We ran r²SCAN on Sr6InRu2O12 (space group C2/m) and found that its average Bader volume per Sr atom is 16.9 Å³, its average Bader volume per In atom is 10.4 Å³, its average Bader volume per Ru atom is 9.8 Å³ and its average Bader volume per O atom is 14.2 Å³. We ran r²SCAN on La2ScSbO7 (space group Imma) and found that its average Bader volume per La atom is 18.1 Å³, its average Bader volume per Sc atom is 8.6 Å³, its average Bader volume per Sb atom is 9.2 Å³ and its average Bader volume per O atom is 14.1 Å³. We ran r2SCAN+U on PbNiIn₂O₆ (lead nickel indium oxide) (space group R3, no. 146) and found that its average Bader volume per Pb atom is 14.1 Å³, its average Bader volume per Ni atom is 9.4 Å³, its average Bader volume per In atom is 12.0 Å³ and its average Bader volume per O atom is 12.8 Å³. When Pr₂Fe₁₂P₇ (praseodymium iron phosphide) (space group P3, no. 143) is calculated with r²SCAN, the average Bader volume per Pr atom is 17.6 Å³, the average Bader volume per Fe atom is 11.0 Å³ and the average Bader volume per P atom is 16.3 Å³. We ran r²SCAN on the Ti-Nb-Al compound Ti₄Nb₄Al (space group Fmmm, no. 69) and found that its average Bader volume per Ti atom is 13.5 Å³, its average Bader volume per Nb atom is 20.9 Å³ and its average Bader volume per Al atom is 20.9 Å³. When Eu₃Ni₆Si₂ (europium nickel silicide) (space group Im3̄m, no. 229) is calculated with r²SCAN, the average Bader volume per Eu atom is 18.8 Å³, the average Bader volume per Ni atom is 13.8 Å³ and the average Bader volume per Si atom is 16.6 Å³. We ran r2SCAN+rVV10 on UTl₂GeS₄ (space group P2/m, no. 10) and found that its average Bader volume per Tl atom is 29.4 Å³, its average Bader volume per U atom is 19.8 Å³, its average Bader volume per Ge atom is 17.2 Å³ and its average Bader volume per S atom is 26.7 Å³. We ran r2SCAN+rVV10 on K₂ZrTe₃ (potassium zirconium telluride) (space group P2₁/c, no. 14) and found that its average Bader volume per K atom is 23.2 Å³, its average Bader volume per Zr atom is 15.3 Å³ and its average Bader volume per Te atom is 50.6 Å³. We ran r²SCAN on NaSb₃F₁₀ (space group P6₃, no. 173) and found that its average Bader volume per Na atom is 8.5 Å³, its average Bader volume per Sb atom is 19.2 Å³ and its average Bader volume per F atom is 15.3 Å³. We ran r²SCAN on KCuF₅ (potassium copper fluoride) (space group Immm, no. 71) and found that its average Bader volume per K atom is 19.2 Å³, its average Bader volume per Cu atom is 6.4 Å³ and its average Bader volume per F atom is 14.3 Å³. We ran r²SCAN on Ag₂Si₂O₅ (space group Pbcn, no. 60) and found that its average Bader volume per Ag atom is 18.8 Å³, its average Bader volume per Si atom is 2.8 Å³ and its average Bader volume per O atom is 16.3 Å³. When CaNi2Ge (space group Pmmn) is calculated with r²SCAN, the average Bader volume per Ca atom is 14.6 Å³, the average Bader volume per Ni atom is 17.1 Å³ and the average Bader volume per Ge atom is 21.1 Å³. When the Ni-Rh-Pt compound NiRh₂Pt (space group P4/mmm, no. 123) is calculated with r²SCAN, the average Bader volume per Ni atom is 10.1 Å³, the average Bader volume per Rh atom is 13.9 Å³ and the average Bader volume per Pt atom is 16.2 Å³. When the Mg-Pd-Al compound MgPdAl (space group Imma, no. 74) is calculated with r²SCAN, the average Bader volume per Mg atom is 6.3 Å³, the average Bader volume per Pd atom is 29.4 Å³ and the average Bader volume per Al atom is 13.9 Å³. When KCdSb (space group P4/nmm) is calculated with r2SCAN+rVV10, the average Bader volume per K atom is 23.4 Å³, the average Bader volume per Cd atom is 23.3 Å³ and the average Bader volume per Sb atom is 47.4 Å³. We ran r2SCAN+rVV10 on YScC (space group P21/m) and found that its average Bader volume per Y atom is 25.1 Å³, its average Bader volume per Sc atom is 15.4 Å³ and its average Bader volume per C atom is 20.7 Å³.